First-principles data

ωB97M-V//r²SCAN+rVV10 gives the reaction O-H* + Ru(EtCp)(NC4H4) → O-Ru(EtCp)* + pyrrole (Ru(EtCp)(NC4H4) = (ethylcyclopentadienyl)(pyrrolyl)ruthenium) at a full inhibitor layer of acetic acid (bound by AcOH + OH* → C2H3O2* + H2O; 3.4 per nm²) on a-SiO$_{2}$ (4.1 OH/nm²) (1.45 nm² surface unit cell) (remark: not checked against measurements; one patch of a glass that a learned potential made; the separated products may be too high; the slab has a lower form) a reaction energy between isolated reactants and isolated products of 0.96 eV.

ωB97M-V/C-PCM//B3LYP-D4 with no outer waters and a literature proton hydration energy gives the aqueous equilibrium C2H6NO2⁺ ⇌ C2H5NO2 + H⁺ (ligand, in any protonation state: glycinate) (remark: the same calculation in ωB97M-V/SMD missed its lab check) an acidity constant pK_a at 25 °C of 2.0.

HSE06 on r²SCAN geometries predicts that an O atom (bonded to 1 Ga and 2 Zn; to 1 In, 1 Ga and 2 Zn without the defect; 2.58 Å from the defect) at interstitial H (charge -1; as H on metal; nearest metals Ga at 1.6 Å, Zn at 1.9 Å, Ga at 2.5 Å, Zn at 3.2 Å and Zn at 3.5 Å) in amorphous multicomponent oxide with In, Ga and Zn cations in a mole ratio of 1:3:6 (remark: such values missed their lab check; a learned potential made the glass; usually not the lowest form at this charge) has a ¹⁷O quadrupolar coupling constant C_Q of 3.67 MHz.

DFT-PBEsol gives the band of the rock of CH3 bonded to Si (mixed with the wag of SiH2 bonded to C and Ge; 2 modes per cell) at the reacting site after the step SiH3CH3(g) → SiH2CH3* + H* (at the two atoms of one dimer (bare Si and bare Ge)) on pristine Si(001)(2×1) (2.4 nm² supercell) (remark: the product may have lower forms) an intensity-weighted band center in the harmonic approximation of 818 cm⁻¹.